Computed values

r²SCAN predicts that BaNi$_{2}$Zn (space group No. 166) has a spectral position of the reflectivity minimum of 560 nm and a reflectivity at the dip of 50 %.
r2SCAN+rVV10 gives Sr$_{3}$BiS$_{4}$ (space group No. 139) a spectral position of the reflectivity minimum of 510 nm and a reflectivity at the dip of 8 %.
r²SCAN predicts that Hf$_{3}$Cu$_{4}$Si$_{4}$ (space group No. 71) has a spectral position of the reflectivity minimum of 700 nm and a reflectivity at the dip of 46 %.
r2SCAN+rVV10 predicts that La3RuBr3 (space group I4132) has a spectral position of the reflectivity minimum of 440 nm and a reflectivity at the dip of 26 %.
r²SCAN gives SrHfP$_{2}$ (space group No. 160) a spectral position of the reflectivity minimum of 450 nm and a reflectivity at the dip of 27 %.
r²SCAN predicts that Ba2MgRh4Sn3 (space group P-4m2) has a spectral position of the reflectivity minimum of 610 nm and a reflectivity at the dip of 50 %.
r²SCAN gives Nb2PdS5 (space group C2/m) a spectral position of the reflectivity minimum of 700 nm and a reflectivity at the dip of 31 %.
r²SCAN gives YIr$_{3}$Si$_{7}$ (space group No. 167) a spectral position of the reflectivity minimum of 580 nm and a reflectivity at the dip of 45 %.
r²SCAN gives Ba$_{3}$HfIr$_{2}$O$_{9}$ (space group No. 194) a spectral position of the reflectivity minimum of 470 nm and a reflectivity at the dip of 13 %.
r²SCAN predicts that LaRhSn (space group No. 62) has a spectral position of the reflectivity minimum of 580 nm and a reflectivity at the dip of 43 %.
r²SCAN predicts that Ta4Nb3 (space group R-3m) has a spectral position of the reflectivity minimum of 580 nm and a reflectivity at the dip of 42 %.
r²SCAN gives Y$_{3}$Mg$_{3}$Rh$_{2}$Au (space group No. 189) a spectral position of the reflectivity minimum of 400 nm and a reflectivity at the dip of 54 %.
r²SCAN predicts that Sc$_{8}$C$_{4}$O (space group No. 166) has a spectral position of the reflectivity minimum of 390 nm and a reflectivity at the dip of 26 %.
r²SCAN gives Sr$_{2}$Pd$_{4}$AgSb$_{3}$ (space group No. 115) a spectral position of the reflectivity minimum of 680 nm and a reflectivity at the dip of 49 %.
r²SCAN gives ScHfAl$_{6}$ (space group No. 123) a spectral position of the reflectivity minimum of 720 nm and a reflectivity at the dip of 46 %.
r²SCAN predicts that BiHfSnO$_{6}$ (space group No. 102) has a spectral position of the reflectivity minimum of 420 nm and a reflectivity at the dip of 10 %.
r²SCAN predicts that MgTiAg2 (space group Fm-3m) has a spectral position of the reflectivity minimum of 430 nm and a reflectivity at the dip of 42 %.
r2SCAN+U gives EuCuO$_{2}$ (space group No. 166) a spectral position of the reflectivity minimum of 630 nm and a reflectivity at the dip of 9 %.
r²SCAN gives LaW$_{2}$Ge$_{2}$C (space group No. 123) a spectral position of the reflectivity minimum of 440 nm and a reflectivity at the dip of 40 %.
r²SCAN predicts that SrCu$_{2}$Sn$_{2}$ (space group No. 139) has a spectral position of the reflectivity minimum of 680 nm and a reflectivity at the dip of 35 %.
r²SCAN predicts that LaAg$_{4}$Zn$_{2}$ (space group No. 139) has a spectral position of the reflectivity minimum of 680 nm and a reflectivity at the dip of 62 %.
r²SCAN predicts that Fe$_{3}$Co (space group No. 74) has a spectral position of the reflectivity minimum of 420 nm and a reflectivity at the dip of 50 %.
r²SCAN predicts that Ca$_{2}$IrCuAl$_{4}$ (space group No. 38) has a spectral position of the reflectivity minimum of 500 nm and a reflectivity at the dip of 44 %.
r²SCAN predicts that Ba2PdPt3 (space group R-3m) has a spectral position of the reflectivity minimum of 420 nm and a reflectivity at the dip of 36 %.
r²SCAN gives Mg$_{2}$NiSn$_{2}$ (space group No. 141) a spectral position of the reflectivity minimum of 400 nm and a reflectivity at the dip of 53 %.
r²SCAN predicts that Ca$_{3}$Pd$_{2}$Ga$_{3}$Ge (space group No. 189) has a spectral position of the reflectivity minimum of 570 nm and a reflectivity at the dip of 52 %.
r²SCAN predicts that zirconium monoarsenide (space group No. 160) has a spectral position of the reflectivity minimum of 490 nm and a reflectivity at the dip of 41 %.
r²SCAN predicts that CaMgZn$_{10}$ (space group No. 47) has a spectral position of the reflectivity minimum of 610 nm and a reflectivity at the dip of 65 %.
r²SCAN gives Ca2Au3Ge (space group Pmm2) a spectral position of the reflectivity minimum of 540 nm and a reflectivity at the dip of 47 %.
r²SCAN predicts that BaNi$_{2}$As$_{4}$ (space group No. 139) has a spectral position of the reflectivity minimum of 450 nm and a reflectivity at the dip of 36 %.
r²SCAN predicts that HfPdAu (space group No. 107) has a spectral position of the reflectivity minimum of 690 nm and a reflectivity at the dip of 32 %.
r²SCAN predicts that BaAgO$_{2}$ (space group No. 63) has a spectral position of the reflectivity minimum of 440 nm and a reflectivity at the dip of 15 %.